{"formula": "2D GeS (monolayer, SnS prototype)", "case": "at +4% strain along the zigzag axis with the other axis held, in a form with the cell's two metals shifted opposite ways, on the polar form's lattice", "xc": "PBEsol", "remark": "not checked against measurements", "relative energy E_rel with the polar configuration as reference [meV per 4-atom cell]": 84.66}
{"formula": "single-layer SnS sheet with the SnS-type lattice", "case": "at +2% biaxial strain, in a form with the cell's two metals shifted opposite ways, on the polar form's lattice", "xc": "r2SCAN+rVV10", "remark": "not checked against measurements", "relative energy E_rel with the polar configuration as reference [meV per 4-atom cell]": 88.91}